First-principles data

Task: estimate the r2SCAN with semicore states result for a Zn atom (bonded to 5 O at 1.92 to 2.24 Å) in reduced-density amorphous InGaZnO4 (ρ = 5.53 g cm⁻³) (defect-free, melt-quenched sample 6) (remark: such values missed their lab check; a learned potential made the glass).
Answer: ⁶⁷Zn quadrupole coupling constant (C_Q) -23.7 MHz